Computed values

formula; symmetry; theory; remark; B/G ratio; longitudinal sound velocity [km/s]; transverse sound velocity [km/s]; Debye sound velocity vD [km/s]; Debye characteristic temperature [K]; minimum lattice thermal conductivity [W/m·K]
Y4MgAg3; Pmmm; DFT (r2SCAN); metallic, and in good metals electrons carry most of the heat; 2.24; 4.11; 2.17; 2.43; 248; 0.56
Zn2PO4F; C2/c; DFT (r2SCAN); -; 2.78; 6.53; 3.22; 3.61; 484; 1.5
WRb2Br6; C2/m; r2SCAN+U+rVV10; -; 3.01; 2.30; 1.10; 1.24; 117; 0.25
Ga5Ru6Sc; Cmmm; DFT (r2SCAN); metallic, and in good metals electrons carry most of the heat; 2.12; 5.79; 3.12; 3.48; 430; 1.2
GaTh; Pnma; DFT (r2SCAN); metallic, and in good metals electrons carry most of the heat; 1.71; 3.82; 2.19; 2.44; 245; 0.52
CaAgSe2O6; C2/c; DFT (r2SCAN); -; 3.79; 3.64; 1.61; 1.81; 219; 0.63
PdB2O4; I-42d; DFT (r2SCAN); -; 1.73; 8.60; 4.92; 5.47; 774; 2.3
RhPdB; Fdd2; DFT (r2SCAN); metallic, and in good metals electrons carry most of the heat; 3.60; 5.67; 2.55; 2.88; 373; 1.1
Co8Mn3Si5; Pm-3m; DFT (r2SCAN); metallic, and in good metals electrons carry most of the heat; 1.87; 7.40; 4.14; 4.60; 620; 1.8
LaYSn; I4/mmm; DFT (r2SCAN); metallic, and in good metals electrons carry most of the heat; 1.70; 4.02; 2.31; 2.57; 239; 0.47
Nb4SnC2N; P-6m2; DFT (r2SCAN); metallic, and in good metals electrons carry most of the heat; 2.07; 6.60; 3.57; 3.99; 498; 1.3
Au6MgCa2; P-3m1; DFT (r2SCAN); metallic, and in good metals electrons carry most of the heat; 7.17; 2.95; 1.01; 1.15; 125; 0.37